Computed values

- supported Rh5 cluster on CH3-modified SiO2(101) (α-cristobalite phase, Si-CH3 density 4.9 nm⁻²), putative global minimum, unreacted with the surface: rev-vdW-DF2 (remark: the same calculation in r2SCAN+rVV10 missed its lab check; rests on an intact structure that is metastable against reacting with the surface) energy per atom relative to the bulk metal 2.79 eV, binding energy per atom against free atoms (positive if bound) 3.32 eV, energy to split into adsorbed clusters of 3 and 2 atoms 4.25 eV
- a single Ru adatom on Mo(110) with Pb in a quarter of its top layer: RPBE (remark: not checked against measurements; the adatom is metastable, as it's lower once it enters or rearranges the surface; the added element's arrangement is assumed) hopping diffusion barrier in the easiest direction 1.184 eV, barrier for exchange with a surface atom 0.489 eV
- wurtzite ZnO alloyed with Mg at 50% of the cation sites, (0001) film, +2% biaxial strain, one Zn24Mg24O48 SQS: r2SCAN+rVV10 (remark: the same calculation in HSE06 missed its lab check) computed band gap (counting any defect levels) 2.41 eV
- N on O's site in amorphous In-Ga-Zn oxide (In:Ga:Zn = 1:4:1), at an O site originally bonded to Ga at 1.82 Å, Zn at 1.96 Å, In at 2.08 Å: HSE06 (relaxed in HSE06) (remark: a learned potential made the glass; not checked against measurements, and a related check on crystals missed; the RPA puts such levels lower in energy; one site in one model) transition level below conduction band (+1/-1) 1.03 eV
- amorphous Si36N22C28H54 (SiCN:H, [H] = 39 at.%), reaction Si-H + CH3OH → Si-OCH3 + H2 of one molecule with one Si-H bond, local environment of one typical 1.5 Å bond: 1 H, 1 N and 2 C around the attacked Si, 1 Si on the leaving H: PBE0-D3(BJ) on r2SCAN+rVV10 geometries (remark: not checked against measurements; the glass is a bond-switching model) energy of the molecule beside the bond before it reacts (relative to the free gas and the empty glass) -0.58 eV
- low-density a-InGaZnO4 (ρ = 5.24 g/cm³), O atom (neighbours Ga at 1.87 Å (which has 5 O), Zn at 1.96 Å (4 O), In at 2.10 Å (5 O)), defect-free, melt-quenched sample 4, broadened by 1 eV, energy scale aligned to the experimental peak of ZnO: r2SCAN with a full core hole (remark: such values missed their lab check; a learned potential made the glass) onset of the O K-edge absorption (where the cross-section reaches 0.25 Mb) 531.70 eV, centroid of the O K-edge absorption (over 528 to 548 eV) 538.61 eV, peak energy of the O K-edge absorption (1st of 3 peaks) 534.4 eV, peak energy of the O K-edge absorption (2nd of 3 peaks) 538.7 eV, peak energy of the O K-edge absorption (3rd of 3 peaks) 542.9 eV
- rock-salt polymorph of MgO, (001) film clamped to the lattice of NbN, space group I4/mmm, pseudocubic axes a ≤ b, single domain at 0 K and fixed strain: DFT (PBEsol) (remark: not checked against measurements; r2SCAN+rVV10 misses the rise in permittivity seen in real (Be,Mg)O films) mean static permittivity 14.6, static permittivity normal to the film 7.49, static permittivity along a 18.2, static permittivity along b 18.2, static permittivity along c 7.49
- Si on the Al site at the coincidence interface between Al3Sc(111) and N-terminated TaN(0001) in the WC structure, most stable site, solute coverage 1 atom per 0.87 nm², 1:4 coincidence cell, 0° rotation, TaN strained -1.6% and -1.6%: DFT (r2SCAN) (remark: an idealized interface, with no sites tried inside the TaN) shortest Si-Sc distance from the solute 2.72 Å, shortest Si-Al distance from the solute 2.90 Å, Voronoi volume of the Si solute 16.9 Å³
- cubic germanium in #227, (111) ESF, periodic images 52 Å apart: HSE06 on r2SCAN geometries computed band gap narrowing 0.104 eV, valence band edge relative to the perfect crystal's 0.030 eV, conduction band edge relative to the perfect crystal's -0.074 eV, computed band gap without the fault 0.752 eV
- SiBrCl* → SiBr* + Cl* on the Si-terminated NbSi2(10-12) surface: r2SCAN+rVV10//rev-vdW-DF2 (remark: not checked against measurements) reaction energy (each species adsorbed separately) -1.00 eV
- Co at the (10-11)[1-210] symmetric tilt grain boundary in hcp Ru, substitutional solute on the Ru site, 7.6 atoms nm⁻²: LDA + Landauer transport (remark: the same calculation in r2SCAN missed its lab check on pure metals' clean boundaries; the functionals differ widely on the added resistance; what a magnetic solute adds depends strongly on the functional; the functionals differ on the solute's moment; may not be converged; its magnetic state is unsure) specific resistance of one spin channel alone (spin up) 0.616 fΩ m², specific resistance of one spin channel alone (spin down) 0.616 fΩ m²
- Mg substituting for Co at the Σ11 (113)[1-10] symmetric tilt grain boundary in fluorite CoSi2, one solute atom per 0.94 nm²: RPBE (remark: not checked against measurements) segregation energy from a substitutional site in bulk CoSi2 (negative if bound) (most stable site) -2.22 eV
- the gas-phase dissociative electron attachment e⁻ + TiCp(OH)2 → Ti(OH)2 + Cp⁻: ωB97M-V//ωB97X-D3(BJ) (remark: not checked against measurements) thermochemical threshold energy at 0 K 2.22 eV
- Pca2_1 ZrO2:Ge with 6.25% Ge on the cation sublattice and 1.56% uncompensated O vacancies on the O sublattice, fully relaxed, one Zr30Ge2O63 special quasirandom structure (SQS), single-domain, x_1 along the long axis and x_3 along P, with P referenced to fluorite: hybrid DFT (HSE06) (remark: not checked against measurements) elastic constant C11 305 GPa, elastic constant C22 373 GPa, elastic constant C33 366 GPa, elastic constant C23 123 GPa, elastic constant C13 86 GPa, elastic constant C12 117 GPa
- cubic zinc-blende GaN with 25% of the cations substituted by La, fully relaxed, single Ga36La12N48 SQS: HSE06 on r2SCAN+rVV10 geometries (remark: this method missed its lab check) computed band gap (counting any defect levels) 2.27 eV
- HfO2, o-phase, Pbca, antipolar, pinned to the (001) surface mesh of the polar phase at +2% biaxial strain, own lowest-energy film orientation: DFT (PBEsol) (remark: not checked against measurements) shortest edge of the pseudocubic cell 4.914 Å, middle edge of the pseudocubic cell 5.118 Å, longest edge of the pseudocubic cell 5.333 Å
- bulk LaF3 in P-3c1, etch reaction LaF3(s) + N2H4(g) → LaF3(N2H4)(g): HSE06-D3(BJ)//r2SCAN+rVV10 (remark: only r2SCAN+rVV10 has a lab check's verdict) overall reaction energy per atom removed 3.35 eV
- interstitial fluorine in amorphous indium gallium zinc oxide (In:Ga:Zn = 5:1:3), fluorine incorporated as fluoride, binding three indium atoms at 2.16, 2.16 and 2.40 Å, defect charge -1: DFT (r2SCAN) (remark: a learned potential made the glass) highest harmonic wavenumber of the defect's atoms, with the host held 420 cm-1, Bader charge of that F -0.79 e
- gas-phase ion-pair formation e⁻ + n-C6H14 → CH3CH2CH2CH2CH2⁺ (rearranged) + CH3⁻ + e⁻, parent molecule: hexane: CCSD(T)//ωB97X-D3(BJ) (remark: not checked against measurements) thermochemical threshold energy at 0 K 10.69 eV
- aluminium nitride in #186, ordered alloy with yttrium at a site fraction x = 1/8 on the aluminum sublattice, WZ structure, P3m1 Al7YN8 cell, charge state q = 0, tension ∥ [0001], other σij = 0: DFT (r2SCAN) volume change (at 13.8% tensile strain) 9.0 %, volume change (at 15% tensile strain) 10.3 %
- Ti_ad on free-standing puckered single-layer SnS: hybrid DFT (HSE06) (remark: the same atoms are lower as another defect; an unsure charge correction; such values missed their lab check) transition level above valence band (+2/+1) 1.08 eV, transition level below conduction band (+2/+1) 1.15 eV, transition level relative to the vacuum level (+2/+1) -4.13 eV
- amorphous indium gallium zinc oxide with an atomic ratio of In:Ga:Zn = 4:2:3, H atom (of a hydroxyl; nearest O at 0.978 and 1.82 Å; its O has Zn at 2.01 Å (which has 4 O), Zn at 2.05 Å (5 O), In at 2.25 Å (4 O)) at interstitial H (charge -1; as a hydroxyl; nearest metals Zn at 2.3 Å, Ga at 2.5 Å, Zn at 2.6 Å, In at 2.8 Å and Zn at 2.9 Å): DFT (r2SCAN) (remark: such values missed their lab check, which had only other elements; a learned potential made the glass; it may ionize in a larger cell; metals trap two of the electrons, and in HSE06 such forms are almost never as stable as charge +1; includes a lasting rearrangement of the glass) quadrupole coupling C_Q of ²H 0.254 MHz, field-gradient asymmetry η 0.04
- first intermediate in the aqueous cleavage of the Si-Si bond of Si(SiH3)2F-SiH3 (a cluster model of silicon) by OH⁻, 3 further explicit waters, etchant at 1 mol/L, associative path; at this point: adduct: ωB97M-V/SMD//B3LYP-D4 Si-Si Wiberg bond order (bond to the leaving group) 0.95, intrinsic atomic orbital charge on the central Si 0.60 e, intrinsic atomic orbital charge on the leaving Si 0.35 e, Si-O Wiberg bond order (new bond) 0.47
- isolated neutral Ni–Nb atom pair, lowest electronic state identified: scalar-relativistic r2SCAN highest occupied orbital energy (0.25 Å apart) -4.29 eV, highest occupied orbital energy (0.3 Å apart) -4.52 eV, highest occupied orbital energy (0.35 Å apart) -4.13 eV, highest occupied orbital energy (0.4 Å apart) -3.38 eV, highest occupied orbital energy (0.45 Å apart) -2.86 eV, highest occupied orbital energy (0.5 Å apart) -3.41 eV
- transition state in the aqueous cleavage of the Si-N bond of Si(OH)-NH at a corner of the cage Si4(NH)6, whose other corners bear H (a cluster model of silicon nitride) by HF with H3O⁺, 3 further explicit waters, etchant at 1 mol/L, its parts already together, direct path with no adduct; at this point: Si-F forms and Si-N breaks: B3LYP-D4/C-PCM Si-N distance (bond to the leaving group) 1.888 Å, magnitude of the imaginary frequency 105 cm-1, Si-F distance (forming bond) 2.552 Å, angle between the forming bond and the bond to the leaving group 176 degrees
- gaseous Mo(CO)2(N2)⁻, doublet, anion of: dicarbonyl(dinitrogen)molybdenum: ωB97X-D3(BJ) Hirshfeld charge on the Mo atom -0.13 e, Hirshfeld charge on each carbonyl ligand -0.34 e, Hirshfeld charge on the dinitrogen ligand -0.19 e, Hirshfeld spin population on the Mo atom 0.95, Hirshfeld spin population on each carbonyl ligand 0.02, Hirshfeld spin population on the dinitrogen ligand 0.02
- zinc blende AlN with Zn on 25% of the cation sites and Hf on 25% of the cation sites, stress-free, one quasi-random Al24Zn12Hf12N48 cell: r2SCAN+rVV10 (remark: not checked against measurements) energy relative to the wurtzite phase 52.3 meV per formula unit
- gaseous Re(O)Me, name: methyloxorhenium: r2SCAN-D4//ωB97X-D3(BJ) electronic energy of the quintet relative to the triplet 0.09 eV
- cod adsorbed on Ir(111), cod: 1,5-cyclooctadiene: r2SCAN+rVV10//rev-vdW-DF2 (remark: the same calculation in rev-vdW-DF2 missed its lab check) adsorption energy (negative if bound) -2.54 eV, formation energy (against CH4(g) and H2(g)) 6.67 eV
- abstraction reaction TiF4 + SiH3 → TiF3 + SiH3F in the gas phase: transition-state theory with Eckart tunneling on PW6B95-D3(BJ)//ωB97X-D3(BJ) (remark: not checked against measurements) log10 of the rate constant in cm³ molecule⁻¹ s⁻¹ (100 °C, high-pressure limit) -15.3, log10 of the rate constant in cm³ molecule⁻¹ s⁻¹ (200 °C, high-pressure limit) -14.7, log10 of the rate constant in cm³ molecule⁻¹ s⁻¹ (300 °C, high-pressure limit) -14.2, log10 of the rate constant in cm³ molecule⁻¹ s⁻¹ (400 °C, high-pressure limit) -13.9
- SiClI* on Si-terminated Mo3Si(110): rev-vdW-DF2 net Bader charge on the adsorbate -0.23 e, work function change on adsorption (one adsorbate per 1.35 nm²) 0.15 eV, highest harmonic wavenumber of the adsorbate 519 cm-1
- single Mo adatom on Cu(111) with Si in a quarter of its top layer: RPBE (remark: not checked against measurements; functionals disagree on its spin; the added element's arrangement is assumed) hopping diffusion barrier in the easiest direction 0.569 eV